We ran PBEsol on monoclinic Cs4HCl2Br [P2/m, no. 10] and found that its modulus of rigidity (Hill average) is 6.20 GPa, its Hill Young's modulus E_H is 15.98 GPa, its ν_H is 0.289, its v_L (polycrystal) is 2.450 km/s and its transverse elastic wave velocity in the polycrystal is 1.336 km/s.
When ScZrO [P4/nmm] is calculated with r2SCAN, the calculated density is 5.525 g/cm³, the mean nearest-neighbor separation is 2.314 angstrom, the a is 3.127 angstrom, the lattice parameter c is 9.356 angstrom and the average Zr-site bond length (first coordination sphere) is 2.523 angstrom.
We ran PBEsol on hexagonal ordered CaHgSi0.5Ge0.5 [P-6m2, no. 187] and found that its formation energy per atom is -0.48 eV per atom.
We ran PBEsol on triclinic CaCl4 [P-1, no. 2] and found that its transverse elastic wave velocity in the polycrystal is 1.778 km/s and its Debye temperature from elastic constants is 199.7 K.
When cubic Cs3SO4Cl [P-43m, no. 215] is calculated with vdW-DF2 (remark: without LO-TO splitting), the ω_max(Γ) is 896 cm⁻¹.
When monoclinic BiSb3Te6 [Cm, no. 8] is calculated with PET-OMAD-S+D3(BJ) (machine-learned potential) (remark: without LO-TO splitting), the ω_max(Γ) is 169 cm⁻¹.
We ran PBEsol on orthorhombic SnSc2O5 [Cmc21, no. 36] and found that its total (electronic + ionic) dielectric constant is 18.9.
When Mg3ZnO4 [P-43m] is calculated with HSE06+BSE, the n(589 nm) with excitonic effects is 1.833.
When trigonal Ti4CP2N [P-3m1, no. 164] is calculated with r2SCAN, the formation energy per atom is -1.37 eV per atom.
When cubic PbMn3 [Pm-3m, no. 221] is calculated with HISS (remark: not the ground state; without LO-TO splitting), the ω_max(Γ) is 174 cm⁻¹.
When trigonal Al2BPAs2 [P3m1, no. 156] is calculated with SCAN+rVV10, the cell volume per atom is 19.0 Å3/atom.
We ran r2SCAN on Mg6AlSn [Amm2] and found that its average DOS within approximately ±0.2 eV of the Fermi level is 0.320 states/eV per atom.